Computed values

compound	symmetry	case	method	remark	solute-vacancy binding energy (positive if they attract) [eV]
V2AlC	P63/mmc	Mo migration by the vacancy mechanism, on Al's site, paired with a vacancy of Al	RPBE on r2SCAN geometries	not checked against measurements	-0.04
RuSi	Pm-3m	Co migration by the vacancy mechanism, on Ru's site, paired with a vacancy of Ru	r²SCAN	not checked against measurements	0.18
ZrC (zirconium monocarbide)	#225	Nb diffusing by the vacancy mechanism, on the Zr sublattice, in a pair with one Zr vacancy	PBEsol on r2SCAN geometries	not checked against measurements	0.22
OsAl	#221	In diffusing by the vacancy mechanism, on the Os sublattice, in a pair with one Os vacancy	r²SCAN	not checked against measurements	0.27